First-principles data

Task: estimate the r2SCAN with HSE06 band edges result for a Sb atom occupying a Ge lattice site in lithium niobate-type GeO3Zn.
Answer: transition level ε(+/0) measured from the VBM 3.67 eV and transition level ε(+/0) measured down from the CBM 0.01 eV

Q: What does r2SCAN with HSE06 band edges give for a H interstitial defect in As2GeO4 (space group P2_1/c) (remark: further charges may be stable)?
A: The transition level ε(+/-) measured from the VBM is 1.84 eV and the transition level ε(+/-) measured down from the CBM is 2.14 eV.